SnSiGe2 [P3m1], Ge-site P (PGe) (next to 4 Si), 1 in 16; PBE; lattice constant a 4.173 Å; lattice constant c 13.59 Å; mean distance from the doped site to its 4 nearest neighbours 2.428 Å; change in volume per atom -0.709 %